Relaxed structures from a DFT study of the aqueous equilibrium [Au(C3H4N2)(H2O)3]³⁺ + C3H4N2 ⇌ [Au(C3H4N2)2(H2O)2]³⁺ + H2O; ligand, in any protonation state: pyrazole

They can include metastable forms and fragments. Learned potentials proposed many of the starting structures.

A dissolved species (1 Au, 6 C, 12 H, 4 N and 2 O atoms, charge +3, singlet), relaxed in B3LYP-D4 in a continuum of water:
25
pbc="F F F"
Au -0.753 0.193 -1.166
C 0.676 2.12 2.162
C 1.565 2.673 1.24
C 1.193 2.156 -0.002
N 0.128 1.351 0.177
N -0.168 1.322 1.492
H 0.578 2.246 3.239
H 2.377 3.366 1.442
H 1.611 2.308 -0.995
C 1.144 -2.743 0.978
C -0.164 -3.143 1.251
C -0.986 -2.261 0.546
N -0.2 -1.395 -0.121
N 1.087 -1.682 0.16
H 2.106 -3.143 1.295
H -0.482 -3.972 1.878
H -2.069 -2.195 0.474
O -1.672 -1.049 -2.513
O -1.378 1.795 -2.273
H -0.962 0.785 1.847
H 1.854 -1.157 -0.265
H -1.053 -1.672 -2.946
H -2.129 -0.565 -3.232
H -0.705 2.075 -2.928
H -1.599 2.587 -1.74

A dissolved species (1 Au, 6 C, 12 H, 4 N and 2 O atoms, charge +3, singlet), relaxed in B3LYP-D4 in a continuum of water:
25
pbc="F F F"
Au 0.106 0.155 1.322
C 0.658 2.802 -1.763
C 1.493 1.796 -2.249
C 1.456 0.778 -1.295
N 0.648 1.17 -0.291
N 0.161 2.391 -0.587
H 0.388 3.777 -2.165
H 2.06 1.801 -3.176
H 1.947 -0.192 -1.264
C -1.767 -2.186 -1.478
C -0.883 -3.152 -1
C -0.163 -2.534 0.024
N -0.612 -1.272 0.152
N -1.569 -1.063 -0.772
H -2.526 -2.219 -2.258
H -0.777 -4.177 -1.346
H 0.632 -2.909 0.666
O -0.4 -0.986 2.944
O 0.809 1.677 2.492
H -0.008 -0.669 3.784
H 0.469 1.646 3.41
H -2.065 -0.171 -0.833
H -0.473 2.879 0.048
H 1.786 1.689 2.551
H -1.368 -1.033 3.085

A dissolved species (1 Au, 6 C, 12 H, 4 N and 2 O atoms, charge +3, singlet), relaxed in B3LYP-D4 in a continuum of water:
25
pbc="F F F"
Au 0.427 -1.024 -0.788
C -2.252 -0.867 2.313
C -1.19 -0.248 2.972
C -0.13 -0.243 2.063
N -0.543 -0.842 0.93
N -1.832 -1.204 1.084
H -3.267 -1.098 2.63
H -1.183 0.145 3.985
H 0.882 0.146 2.147
C -0.021 3.052 -0.769
C 1.37 3.025 -0.666
C 1.728 1.676 -0.713
N 0.606 0.947 -0.855
N -0.449 1.785 -0.867
H -0.73 3.877 -0.794
H 2.04 3.876 -0.576
H 2.701 1.192 -0.656
O 0.156 -3.053 -0.71
O 1.522 -1.124 -2.515
H -2.342 -1.685 0.341
H -1.403 1.438 -0.991
H 0.418 -3.516 -1.532
H 0.65 -3.478 0.022
H 1.791 -2.031 -2.769
H 1.052 -0.746 -3.287

A dissolved species (1 Au, 6 C, 12 H, 4 N and 2 O atoms, charge +3, singlet), relaxed in B3LYP-D4 in a continuum of water:
25
pbc="F F F"
Au 0.813 0.239 1.082
C -1.98 2.144 -1.244
C -2.747 2.048 -0.083
C -1.918 1.453 0.871
N -0.719 1.226 0.304
N -0.77 1.628 -0.981
H -2.203 2.551 -2.228
H -3.774 2.374 0.057
H -2.102 1.18 1.908
C 0.97 -2.451 -2.011
C -0.303 -2.789 -1.553
C -0.54 -1.966 -0.45
N 0.544 -1.191 -0.261
N 1.45 -1.484 -1.215
H 1.567 -2.831 -2.838
H -0.975 -3.538 -1.965
H -1.403 -1.881 0.208
O 2.385 -0.738 1.954
O 0.994 1.701 2.504
H 0.048 1.57 -1.59
H 2.352 -1.006 -1.257
H 2.224 -1.694 2.095
H 3.212 -0.665 1.434
H 1.153 2.591 2.127
H 1.724 1.528 3.133

A dissolved species (1 Au, 6 C, 12 H, 4 N and 2 O atoms, charge +3, singlet), relaxed in B3LYP-D4 in a continuum of water:
25
pbc="F F F"
Au 0.816 0.239 1.081
C -1.989 2.133 -1.239
C -2.751 2.04 -0.075
C -1.919 1.446 0.876
N -0.721 1.218 0.305
N -0.778 1.617 -0.98
H -2.216 2.538 -2.224
H -3.777 2.367 0.069
H -2.099 1.175 1.915
C 0.977 -2.466 -1.999
C -0.306 -2.784 -1.557
C -0.545 -1.956 -0.458
N 0.547 -1.195 -0.258
N 1.46 -1.502 -1.2
H 1.58 -2.857 -2.817
H -0.982 -3.525 -1.974
H -1.415 -1.857 0.188
O 2.394 -0.729 1.953
O 1.002 1.701 2.503
H 0.038 1.558 -1.593
H 2.37 -1.039 -1.23
H 2.25 -1.689 2.079
H 3.226 -0.632 1.445
H 1.036 2.606 2.132
H 1.803 1.593 3.056

A dissolved species with 12 outer waters (1 Au, 6 C, 36 H, 4 N and 14 O atoms, charge +3, singlet), relaxed in B3LYP-D4 in a continuum of water:
61
pbc="F F F"
Au -1.071 -0.667 0.783
C -4.418 0.748 -1.177
C -4.813 1.065 0.124
C -3.75 0.666 0.939
N -2.785 0.147 0.157
N -3.2 0.19 -1.121
H -4.914 0.886 -2.135
H -5.746 1.524 0.44
H -3.623 0.716 2.017
C -0.989 -3.836 -1.837
C -2.255 -4.1 -1.311
C -2.477 -3.1 -0.361
N -1.401 -2.294 -0.33
N -0.505 -2.744 -1.229
H -0.403 -4.347 -2.598
H -2.926 -4.911 -1.58
H -3.329 -2.912 0.289
O 0.605 -1.443 1.569
O -0.762 1.01 1.843
H -2.583 -0.11 -1.933
H 0.418 -2.263 -1.366
H 0.714 -2.45 1.457
H 1.47 -0.964 1.238
H -0.417 1.698 1.146
H -0.07 0.888 2.607
O 2.73 -0.351 0.762
H 2.661 0.633 0.669
H 3.427 -0.494 1.455
O 0.474 0.935 -2.163
H 1.044 0.154 -1.971
H 0.976 1.487 -2.81
O 0.843 0.687 3.788
H 1.086 -0.252 3.748
H 1.697 1.18 3.672
O 1.853 -1.386 -1.588
H 2.5 -1.721 -2.227
H 2.358 -1.129 -0.78
O 3.184 1.973 3.316
H 3.45 2.745 3.838
H 3.032 2.293 2.393
O 0.868 -4 1.367
H 1.348 -4.268 0.566
H 1.393 -4.353 2.104
O 1.773 2.58 -3.937
H 2.726 2.669 -3.774
H 1.711 2.279 -4.858
O -0.02 2.544 -0.033
H -0.812 3.097 -0.253
H 0.121 1.941 -0.813
O 4.523 -0.396 2.792
H 4.346 -1.051 3.484
H 4.153 0.45 3.136
O 2.608 2.395 0.692
H 3.2 2.857 0.078
H 1.693 2.66 0.442
O -1.653 -0.334 -3.235
H -0.825 0.118 -2.923
H -1.404 -1.257 -3.398
O -2.326 3.853 -0.638
H -3.059 3.327 -0.279
H -2.45 4.737 -0.256
